Computed values

Fe3Ge (space group Pm-3m), [001] axis strained uniaxially by +2%; PBEsol+DMFT; long-time d-shell moment in the paramagnet (maximum over sites): 1.597 Bohr magnetons; largest instantaneous d-shell magnetic moment: 2.217 Bohr magnetons; ratio of the quasiparticle effective mass to the band mass: 3.975
TiN (space group Pm-3m); r2SCAN; ρ_calc: 4.422 g/cm3; mean nearest-neighbor separation: 2.058 Å; lattice parameter a: 4.115 Å; shortest interatomic distance involving Ti: 2.058 Å [experimental value: TiN (cubic, Fm-3m): density 5.44 g/cm³ (theoretical density)]